Computed values

TASK gives tetragonal Mg1 Te1 (P4$_2$/mnm) (+0.5% uniaxial strain along [100]) an onset of strong absorption (10 per μm) of 5.331 eV, a reflectance at 589 nm of 11.40 %, a refractive index at 589 nm of 2.019, an extinction coefficient at 589 nm of 0.000, a refractive index at 193 nm of 2.862 and an extinction coefficient at 193 nm of 1.862.
PBEsol gives orthorhombic Al1 Ir6 Zn5 (Immm) (-1% uniaxial strain along [100]) a calculated band gap of 0.0 eV.
r2SCAN gives Ti2VIr2CoAl2 (P-4m2) (P-4m2 order with 100% unlike pairs) a lattice constant a of 4.294 Å, a lattice constant c of 6.090 Å, a density of 9.521 g/cm³ and a mean distance to the nearest neighbour of 2.616 Å.
HSE06 gives K2ZnCdAs2 (P-4m2) a density of 4.277 g/cm³, a mean distance to the nearest neighbour of 2.940 Å, a lattice constant a of 4.465 Å, a lattice constant c of 7.905 Å and a mean distance from the K site to its 18 nearest neighbours of 3.850 Å.
PBEsol gives MgMnW2O8 (P2) (spins up-up-down) a mean distance to the nearest neighbour of 1.883 Å.
LDA gives orthorhombic Cu1 Ir1 Se4 Sn1 (Imma) (remark: doubtful: it includes the strain energy of another functional's geometry) a formation energy of -0.3 eV/atom.
r2SCAN predicts that hexagonal Ir1 La3 Ni2 Pb3 (P$\bar{6}$2m) (-2.25% biaxial strain in the (0001) plane) has a strain normal to the (0001) plane of 2.228 %.
PBEsol gives tetragonal Al2 Co4 Mo1 Ta1 (P4/mmm) (+0.75% biaxial strain in the (001) plane) a lattice constant a of 4.161 Å, a lattice constant c of 5.820 Å, a density of 9.338 g/cm³, a mean distance to the nearest neighbour of 2.533 Å, a shortest distance from Mo to its first shell of neighbours of 2.528 Å and a longest distance from Mo to its first shell of neighbours of 2.528 Å.